Computed values

With MACE-MPA-0 (machine-learned potential), we obtain for rhombohedral Sn2Si7C (R3m) an elastic tensor component C44 of 25.45 GPa, a Poisson's ratio (Voigt–Reuss–Hill average) of 0.304, an empirically estimated Vickers hardness of 4.808 GPa, a longitudinal sound speed in the polycrystalline material of 5.668 km/s, a S-wave velocity of the polycrystalline material of 3.009 km/s and a Debye temperature (elastic) of 362.5 K.
Calculations on BaCaSi4 (P-3m1) with PET-OMat-S (machine-learned potential) yield an elastic tensor component C44 of 45.03 GPa, a Poisson's ratio (Voigt–Reuss–Hill average) of 0.238, a longitudinal sound speed in the polycrystalline material of 5.350 km/s, a S-wave velocity of the polycrystalline material of 3.138 km/s and a Debye temperature (elastic) of 361.7 K.
With PET-OMAD-S (machine-learned potential), we obtain for Na4Zn (I4/mmm) an elastic tensor component C44 of 7.37 GPa, a Poisson's ratio (Voigt–Reuss–Hill average) of 0.299, a longitudinal sound speed in the polycrystalline material of 3.138 km/s, a S-wave velocity of the polycrystalline material of 1.680 km/s and a Debye temperature (elastic) of 179.2 K.
Calculations on tetragonal Pt2CoIn (P4/mmm) with PET-OMat-S (machine-learned potential) yield an elastic tensor component C44 of 68.85 GPa, a Poisson's ratio (Voigt–Reuss–Hill average) of 0.346, a longitudinal sound speed in the polycrystalline material of 3.974 km/s, a S-wave velocity of the polycrystalline material of 1.929 km/s and a Debye temperature (elastic) of 257.9 K.